First-principles data

compound  space group  case  functional  remark  result
C4 Ta3 Zr1  Pm-3m, cubic  -  RPBE  -  density of states within about 0.4 eV of the Fermi level 0.295 states/eV per atom
high-temperature clinoenstatite (magnesium metasilicate)  C2/c, monoclinic  (001) facet, 4.9 Å film  DFT-LDA  doubtful: it includes the strain energy of another functional's geometry  surface energy 1.25 J/m2